Simulation summary

Compound, Space group, Case, Functional, Remark, Result
Th2S2SeH2, R-3m, -, r2SCAN+D3(BJ), -, formation energy -1.71 eV/atom
Na₂BeSiSe₄, No. 82, -, DFT-PBEsol, doubtful: the cell is unstable against strain in DFT, elastic constant C11 75.41 GPa; elastic constant C12 26.19 GPa; elastic constant C13 28.64 GPa; elastic constant C33 30.80 GPa; elastic constant C44 20.80 GPa
HgMg₃S₄, No. 31, "substitutional Bi on the Mg site (site 2 of 2), substitution level 1/12", DFT-r2SCAN, -, substitution energy 4.22 eV
Cd₃BeS₄, No. 121, -, DFT-HSE06, -, calculated widest gap near the Fermi level 2.719 eV; calculated gap between filled and empty levels 2.719 eV
Al₃GaPAs₃, No. 156, "neutral Al vacancy defect (next to 4 As), simulation box of 32 atoms", DFT-r2SCAN, "doubtful: the moment doesn't fit the electron count, so bands are partly filled on this k-mesh", calculated widest gap near the Fermi level 1.114 eV; calculated gap between filled and empty levels 0.000 eV
BaMgIn3, -, "(100) film, about 7 Å thick, with Ga for the outermost In", DFT (LDA), -, work function 2.96 eV
AgCd2GaTe4, Pm, -, vdW-DF2, -, formation energy -0.33 eV/atom
CaPtZn3, -, "(110) film, about 10 Å thick ({112} on the underlying tetragonal axes), with La for the outermost Ca", DFT-PBEsol, -, density of states within about 0.2 eV of the Fermi level 0.487 states/eV per atom